Calculated properties

crystal & symmetry & functional & remark & average nearest-neighbor distance at the 6-coordinate Hf site [Å] \\
\hline
HfMg$_{2}$N$_{4}$Zr & P2/m, monoclinic & r²SCAN & - & 2.200 \\
Hf$_{2}$TaTe$_{6}$ & C2/m, monoclinic & r²SCAN+rVV10 & - & 2.867 \\
Hf$_{4}$Se$_{5}$Te$_{3}$ & Pm, monoclinic & r²SCAN & - & 2.745 \\
HfPtSe$_{8}$Sn$_{2}$ & P2/m, monoclinic & HSE06+D3 & - & 2.689 \\
F$_{6}$HfMg & P$\bar{3}$1c, trigonal & r²SCAN & doubtful: two programs disagree under PBEsol & 1.994 \\
CaHf$_{3}$O$_{9}$Sr$_{2}$ & Pm, monoclinic & r²SCAN & - & 2.084 \\
HfPt$_{2}$S$_{6}$ & C2/m, monoclinic & r²SCAN+rVV10 & - & 2.533 \\
HfS$_{4}$Se & P2/m, monoclinic & HSE06+D3 & - & 2.530 \\